First-principles data

compound  space group  system  functional  remark  result
V2N  P-31m  H trapped at a vacancy of V, H next to 5 V and 2 N, including the vacancy's formation, H taken from H2 gas, removed V referred to the pure element  PBEsol on rescaled r²SCAN geometries  not checked against measurements  dissolution energy neglecting zero-point vibrations 2.55 eV; solution energy including r2SCAN zero-point energy 2.61 eV
NiSi  Pnma  Mg on Si's site  PBEsol on r²SCAN geometries  not checked against measurements  dissolution energy of Mg with elemental bulk Mg and Si as reference states 0.84 eV
Mo  Im-3m  interstitial Br atom (Br_i), ground-state site, Br source gas: Br2  r²SCAN+rVV10 on rescaled r²SCAN geometries  not checked against measurements; the small cell strains the interstitial, raising its energy  dissolution energy neglecting zero-point vibrations 8.55 eV; solution energy including r2SCAN zero-point energy 8.59 eV
glassy SiO2 of low density  -  one NH3 molecule, min.-energy site, 1 cell, d(center–nearest atom) = 2.4 Å in pristine glass, min. contact d(N···Si) = 2.03 Å  r²SCAN+rVV10  not checked against measurements; the glass is a bond-switching model  E_sol (vs. free gas, < 0 if bound) -0.72 eV; zero-point vibrational energy (ZPVE) correction to the solution energy 0.16 eV
amorphous SiBCN with 8% H (modelled as Si28B24N54C8H10)  -  one H2O molecule, at one cell's lowest site, centred 2.12 Å from the nearest atom of the undisturbed glass, closest contact O to Si 1.86 Å  r²SCAN+rVV10  not checked against measurements; the glass is a bond-switching model; for the intact gas, which may also react with the glass  E_sol (vs. free gas, < 0 if bound) -0.98 eV; zero-point vibrational energy (ZPVE) correction to the solution energy 0.11 eV
one excess Cu atom in organosilicate low-k dielectric (SiCOH) with 1/4 of bridges as CH2  -  +2 charge state, Fermi level at the middle of the gap, averaged over supercells using the most stable site in each  r2SCAN  not checked against measurements; the glass is a bond-switching model; an electronic state is unsure  insertion energy relative to bulk Cu 6.05 eV; E_sol (ref. free Cu atom) 2.15 eV
TiSi2  Fddd  Au dopant on a Ti site (Au_Ti), chemical-potential range limited by precipitation of the pure elements or by vacancies forming spontaneously, without other compounds as competing phases  PBEsol on r²SCAN geometries  not checked against measurements  heat of solution of bulk gold at the Ti-rich limit 2.94 eV; heat of solution of bulk gold at the Si-rich limit 0.93 eV
AlNi  Pm-3m  Fe dopant on an Al site (Fe_Al), chemical-potential range limited by precipitation of the pure elements or by vacancies forming spontaneously, without other compounds as competing phases  PBEsol on r²SCAN geometries  not checked against measurements  heat of solution of bulk iron at the Ni-rich limit 0.20 eV; heat of solution of bulk iron at the Al-rich limit 1.32 eV
one excess In atom in hydrogenated a-SiCN at 39 at.% H  -  +2 charge state, Fermi level at the middle of the gap, averaged over supercells using the most stable site in each  r2SCAN  not checked against measurements; the glass is a bond-switching model; charge or spin leaves the guest in some cells; the glass settled further in some cells  insertion energy relative to bulk In 4.03 eV; E_sol (ref. free In atom) 1.63 eV
an extra Ru atom in amorphous Zr2Al2O7  -  charge +3, Fermi level at mid-gap, mean over cells' lowest sites  HSE06 on r²SCAN geometries  not checked against measurements; a learned potential made the glass  E_sol (ref. free Ru atom) -3.36 eV
an extra Ni atom in amorphous Si3N4  -  charge 0, mean over cells' lowest sites  r2SCAN  not checked against measurements; a learned potential made the glass; the guest binds to a flaw of the glass in some cells  insertion energy relative to bulk Ni 0.99 eV; E_sol (ref. free Ni atom) -3.60 eV
HfN  Fm-3m  Mn dopant on a N site (Mn_N)  RPBE on r²SCAN geometries  not checked against measurements  Mn impurity formation energy, referenced to bulk Mn and N2 6.56 eV